Simulation summary

Within r2SCAN+rVV10, Cs2UO2Br4 (space group P21/c) is found to have a theoretical density of 4.82 g cm⁻³, an E$_{compound}$ − E$_{competing}$ phases of -53 meV per atom and a cohesive energy of 4.43 eV per atom.
orthorhombic Ir$_6$Mn$_6$Nb (space group Cmcm, #63) was studied in r²SCAN, where its theoretical density equals 14.01 g cm⁻³, its E$_{compound}$ − E$_{competing}$ phases equals 60 meV per atom, its cohesive energy equals 5.71 eV per atom and its density of states at the Fermi level equals 0.43 per eV per atom.
Within r²SCAN, tetragonal Mn$_2$BiSrO$_6$ (space group I4mm, #107) is found to have a theoretical density of 7.19 g cm⁻³, a cohesive energy of 4.91 eV per atom and a density of states at the Fermi level of 0.10 per eV per atom.
hexagonal CrBi$_3$Ba$_3$O$_3$ (space group P6$_3$/mmc, #194) was studied in r²SCAN, where its theoretical density equals 7.12 g cm⁻³, its cohesive energy equals 4.39 eV per atom and its density of states at the Fermi level equals 0.25 per eV per atom.
Within r²SCAN, CaMg2SbAs (space group P3m1) is found to have a theoretical density of 3.67 g cm⁻³, an E$_{compound}$ − E$_{competing}$ phases of 24 meV per atom and a cohesive energy of 3.17 eV per atom.
orthorhombic MoO$_2$Cl$_2$·H$_2$O (space group Pmn2$_1$, #31) was studied in r2SCAN+rVV10, where its theoretical density equals 3.00 g cm⁻³, its E$_{compound}$ − E$_{competing}$ phases equals -4 meV per atom and its cohesive energy equals 4.18 eV per atom.
triclinic ScB$_2$CO$_6$ (space group P1, #1) was studied in r²SCAN, where its theoretical density equals 2.67 g cm⁻³, its E$_{compound}$ − E$_{competing}$ phases equals 125 meV per atom and its cohesive energy equals 6.57 eV per atom.
trigonal U$_2$AsN$_2$ (space group P-3m1, #164) was studied in PBE, where its theoretical density equals 11.26 g cm⁻³, its cohesive energy equals 6.50 eV per atom and its density of states at the Fermi level equals 1.39 per eV per atom.
KAsSeS (space group Cm) was studied in r²SCAN, where its theoretical density equals 3.21 g cm⁻³, its E$_{compound}$ − E$_{competing}$ phases equals 33 meV per atom and its cohesive energy equals 3.02 eV per atom.
Hf3SnN (space group Cmcm) was studied in r²SCAN, where its theoretical density equals 12.64 g cm⁻³, its E$_{compound}$ − E$_{competing}$ phases equals 13 meV per atom, its cohesive energy equals 6.48 eV per atom and its density of states at the Fermi level equals 0.46 per eV per atom.
trigonal LuAgTe$_2$ (space group P3m1, #156) was studied in r²SCAN, where its theoretical density equals 7.22 g cm⁻³, its E$_{compound}$ − E$_{competing}$ phases equals 25 meV per atom and its cohesive energy equals 3.92 eV per atom. Experimentally, it has a density of 8.06 g/cm³ (trigonal, CuScS2 type, X-ray).
Rb3Mn4CuP4 (space group I4/mmm) was studied in r²SCAN, where its theoretical density equals 3.99 g cm⁻³, its E$_{compound}$ − E$_{competing}$ phases equals 2 meV per atom and its cohesive energy equals 3.29 eV per atom.
monoclinic CoRhO$_5$P (space group C2/c, #15) was studied in r²SCAN, where its theoretical density equals 5.10 g cm⁻³, its E$_{compound}$ − E$_{competing}$ phases equals 32 meV per atom and its cohesive energy equals 5.08 eV per atom.
RbTaF6 (space group R-3) was studied in r²SCAN, where its theoretical density equals 4.87 g cm⁻³, its E$_{compound}$ − E$_{competing}$ phases equals -58 meV per atom and its cohesive energy equals 5.27 eV per atom.
ScCoGa5 (space group P4/mmm) was studied in r²SCAN, where its theoretical density equals 6.81 g cm⁻³, its E$_{compound}$ − E$_{competing}$ phases equals -25 meV per atom, its cohesive energy equals 3.71 eV per atom and its density of states at the Fermi level equals 0.29 per eV per atom.
triclinic RhSrF$_7$ (space group P-1, #2) was studied in r²SCAN, where its theoretical density equals 4.11 g cm⁻³, its E$_{compound}$ − E$_{competing}$ phases equals -21 meV per atom and its cohesive energy equals 3.97 eV per atom.
Within r²SCAN, rhombohedral W$_5$V$_5$Ge$_2$C$_8$ (space group R3m, #160) (treated as non-magnetic) is found to have a theoretical density of 10.92 g cm⁻³, a cohesive energy of 6.91 eV per atom and a density of states at the Fermi level of 0.384 per eV per atom.
Within r2SCAN+rVV10, orthorhombic EuCl$_2$ (europium dichloride) (space group Pnma, #62) is found to have a theoretical density of 5.03 g cm⁻³, an E$_{compound}$ − E$_{competing}$ phases of -80 meV per atom and a cohesive energy of 4.51 eV per atom. When EuCl2 (Pnma) is measured, the density is 4.9 g/cm³ (PbCl2 type, 298 K, X-ray diffraction).
rhombohedral BiLi$_5$S$_4$ (space group R-3m, #166) was studied in r2SCAN+D4, where its theoretical density equals 3.42 g cm⁻³.
Within r²SCAN, orthorhombic NiCs$_2$O$_3$ (space group Cmcm, #63) is found to have a theoretical density of 4.65 g cm⁻³ and a cohesive energy of 3.64 eV per atom.
orthorhombic Al$_3$Cu$_3$ScY$_2$ (space group Amm2, #38) was studied in r²SCAN, where its theoretical density equals 5.00 g cm⁻³, its E$_{compound}$ − E$_{competing}$ phases equals 11 meV per atom, its cohesive energy equals 4.34 eV per atom and its density of states at the Fermi level equals 0.60 per eV per atom.
cubic InNi$_4$Sm (space group F-43m, #216) was studied in r²SCAN, where its theoretical density equals 9.53 g cm⁻³, its E$_{compound}$ − E$_{competing}$ phases equals 1 meV per atom and its density of states at the Fermi level equals 0.63 per eV per atom.
Within r²SCAN, calcite-type gallium borate (space group R-3c, #167) is found to have a theoretical density of 4.98 g cm⁻³, an E$_{compound}$ − E$_{competing}$ phases of -28 meV per atom and a cohesive energy of 5.85 eV per atom.
tetragonal Li$_5$GaO$_4$ (pentalithium gallate) (space group P-4m2, #115) was studied in r²SCAN, where its theoretical density equals 2.93 g cm⁻³, its E$_{compound}$ − E$_{competing}$ phases equals 47 meV per atom and its cohesive energy equals 4.26 eV per atom.
monoclinic Rb$_2$WSe$_4$ (rubidium tetraselenotungstate) (space group C2/m, #12) was studied in PBE, where its theoretical density equals 3.98 g cm⁻³, its E$_{compound}$ − E$_{competing}$ phases equals 13 meV per atom and its cohesive energy equals 3.75 eV per atom.
Within r2SCAN+U, Li2NiFeO4 (space group P2/c) is found to have a theoretical density of 4.69 g cm⁻³.
Within r²SCAN, YTh2SiN5 (space group Ccce) is found to have a theoretical density of 8.87 g cm⁻³, an E$_{compound}$ − E$_{competing}$ phases of -24 meV per atom and a cohesive energy of 6.72 eV per atom.
K2WTcO6 (space group R-3m) was studied in r²SCAN, where its theoretical density equals 6.23 g cm⁻³, its E$_{compound}$ − E$_{competing}$ phases equals 13 meV per atom and its cohesive energy equals 5.44 eV per atom.
Within r²SCAN, tetragonal Nb$_2$K$_2$O$_5$F (space group P4/mmm, #123) is found to have a theoretical density of 4.61 g cm⁻³, an E$_{compound}$ − E$_{competing}$ phases of 64 meV per atom, a cohesive energy of 5.73 eV per atom and a density of states at the Fermi level of 0.20 per eV per atom.
monoclinic NaNbCl$_6$ (sodium hexachloroniobate) (space group P2$_1$, #4) was studied in r2SCAN+rVV10, where its theoretical density equals 2.70 g cm⁻³, its E$_{compound}$ − E$_{competing}$ phases equals -6 meV per atom and its cohesive energy equals 3.70 eV per atom.
Within r²SCAN, ZrNiP2 (space group P4/nmm) is found to have a theoretical density of 6.08 g cm⁻³, an E$_{compound}$ − E$_{competing}$ phases of 25 meV per atom, a cohesive energy of 5.31 eV per atom and a density of states at the Fermi level of 0.25 per eV per atom.
Within r²SCAN, cubic titanium(IV) pyrophosphate (space group Pa-3, #205) is found to have a theoretical density of 2.73 g cm⁻³, an E$_{compound}$ − E$_{competing}$ phases of 26 meV per atom and a cohesive energy of 5.80 eV per atom. As measured, TiP2O7 (cubic, Pa-3) has a density of 3.106 g/cm³ (x-ray data).